transition-state theory on r²SCAN+rVV10 predicts that methoxo(methyl)bis(methylcyclopentadienyl)hafnium adsorbed on amorphous HfO2 with 6.7 F per nm² (1.19 nm² cell) (remark: not checked against measurements; one patch of a glass that a learned potential made; the slab has a lower form) has an Arrhenius parameter Ea of molecular desorption at 250 °C of 1.87 eV, a log10(ν_des / s⁻¹) for desorption of the intact molecule at 250 °C of 20.6, a base-10 logarithm of the rate constant for desorption of the intact molecule in s⁻¹ at 150 °C of -1.7, a base-10 logarithm of the rate constant for desorption of the intact molecule in s⁻¹ at 250 °C of 2.6, a base-10 logarithm of the rate constant for desorption of the intact molecule in s⁻¹ at 350 °C of 5.4 and a base-10 logarithm of the rate constant for desorption of the intact molecule in s⁻¹ at 450 °C of 7.5. transition-state theory on rev-vdW-DF2//r²SCAN+rVV10 predicts that tetrakis(dimethylamido)hafnium adsorbed on a full inhibitor layer of (dimethylamino)trimethylsilane (bound by SiMe3(NMe2) → SiC3H9* + C2H6N*; 1.2 per nm²) on W(110) + (2×1)-O(3-fold hollow) at θ = 1/2 (1.70 nm² supercell) (remark: not checked against measurements; with estimated vibrations) has an Arrhenius parameter Ea of molecular desorption at 250 °C of 0.64 eV, a base-10 logarithm of the rate constant for desorption of the intact molecule in s⁻¹ at 150 °C of 11.4 and a base-10 logarithm of the rate constant for desorption of the intact molecule in s⁻¹ at 250 °C of 12.9. transition-state theory on rev-vdW-DF2//r²SCAN+rVV10 gives bis(cyclopentadienyl)cobalt adsorbed on a full inhibitor layer of acetylacetone (enol) (bound by Hacac → C5H7O2* + ½ H2; 2.5 per nm²) on bare Ru(0001) (1.57 nm² cell) (remark: not checked against measurements; with estimated vibrations) an Arrhenius parameter Ea of molecular desorption at 250 °C of 0.79 eV, a base-10 logarithm of the rate constant for desorption of the intact molecule in s⁻¹ at 150 °C of 7.1, a base-10 logarithm of the rate constant for desorption of the intact molecule in s⁻¹ at 250 °C of 8.9 and a base-10 logarithm of the rate constant for desorption of the intact molecule in s⁻¹ at 350 °C of 10.1. transition-state theory on r²SCAN+rVV10 gives bis(hexafluoroacetylacetonato)copper adsorbed on a full inhibitor layer of (dimethylamino)trimethylsilane (bound by SiMe3(NMe2) + H* → SiC3H9* + C2H7N; 0.7 per nm²) on methylated a-SiO2 slab modeling SiOCH, bearing 2.8 Si-CH3 groups and 1.4 OH groups per nm² (1.45 nm² supercell) (remark: not checked against measurements; crowded by its periodic images; one patch of a glass that a learned potential made; the slab may have a lower form; with estimated vibrations) an Arrhenius parameter Ea of molecular desorption at 250 °C of 0.91 eV, a log10(ν_des / s⁻¹) for desorption of the intact molecule at 250 °C of 18.5, a base-10 logarithm of the rate constant for desorption of the intact molecule in s⁻¹ at 150 °C of 7.6, a base-10 logarithm of the rate constant for desorption of the intact molecule in s⁻¹ at 250 °C of 9.7 and a base-10 logarithm of the rate constant for desorption of the intact molecule in s⁻¹ at 350 °C of 11.1. transition-state theory on optB88-vdW//r²SCAN+rVV10 gives GaCl3 adsorbed on a full inhibitor layer of aniline (bound by aniline → C6H6N* + ½ H2; 4.5 per nm²), less one molecule per cell, on bare TiN(100) (1.78 nm² cell) (remark: not checked against measurements; with estimated vibrations) an Arrhenius parameter Ea of molecular desorption at 250 °C of 1.69 eV, a base-10 logarithm of the rate constant for desorption of the intact molecule in s⁻¹ at 150 °C of -2.7, a base-10 logarithm of the rate constant for desorption of the intact molecule in s⁻¹ at 250 °C of 1.2 and a base-10 logarithm of the rate constant for desorption of the intact molecule in s⁻¹ at 350 °C of 3.8.